DFT-r2SCAN gives sodium peroxide [P6̄2m] a hole effective mass m_h* harmonically averaged over directions of 2.674 m_e.